Calculated properties

## Pb3Cd3(BO3)4 (P6_3/m, #176)
r2SCAN results
energy above the convex hull: 0.0 meV atom⁻¹
atomization energy per atom: 5.14 eV/atom
density: 6.50 g/cm^3
energy of formation including the spin-orbit interaction: -1.889 eV/atom

## BaPdIn2Si (I4mm)
r2SCAN results
bulk resistivity times mean free path along the axis where the product is largest: 18.0 ×10⁻¹⁶ Ω m²

## Nb2GaSb3 (P-4m2, #115)
r2SCAN results
centre of gravity of the occupied Sb 5s states with respect to the Fermi energy: -10.07 eV
number of electrons in occupied 5p states per Sb atom: 3.3
centre of gravity of the occupied Sb 5p states with respect to the Fermi energy: -3.77 eV

## Ba2Sr3Si4 (P2_1/c, #14)
r2SCAN results
Ba 5d projected DOS at the Fermi level (states/eV per Ba atom): 0.35
Sr 4d projected DOS at the Fermi level (states/eV per Sr atom): 0.36
Si 3p projected DOS at the Fermi level (states/eV per Si atom): 0.60